PET-MAD-S 1.6 (machine-learned potential) predicts that 4H-SiC (initial symmetry P63mc, configuration 2) has a structural energy difference relative to the Imm2 form of -674.7 meV atom⁻¹.
DFT (PBEsol) predicts that zinc-blende SiGe [F-43m] has a structural energy difference relative to the Imm2 form of 5.94 meV atom⁻¹.
DFT (r2SCAN) gives ilmenite-type ZnSiO3 [R-3] a structural energy difference relative to the Imm2 form of -85.49 meV atom⁻¹.
vdW-DF predicts that CaSrSn2Se6 [Fm-3m] (remark: doubtful: it includes the strain energy of another functional's geometry) has a structural energy difference relative to the Imm2 form of 272.0 meV atom⁻¹.
revPBE gives BaCaZr2O6 [Cmmm] (remark: doubtful: it includes the strain energy of another functional's geometry) a structural energy difference relative to the Imm2 form of 28.90 meV atom⁻¹.
GFN1-xTB (tight binding) gives SnSi2 [Fm-3m] a structural energy difference relative to the Imm2 form of 700.7 meV atom⁻¹.
MS2 predicts that ordered PbHf0.5Ti0.5O3 [R3m] (remark: doubtful: it includes the strain energy of another functional's geometry) has a structural energy difference relative to the Imm2 form of -0.74 meV atom⁻¹.